Calculated properties

Compound; Symmetry; Theory; E_f [eV/atom]
triclinic Ag2AlInSTe3; No. 1; HSE06; -0.50
AuZn5Ga4; R-3m; SevenNet-l3i5 (machine-learned potential); 0.01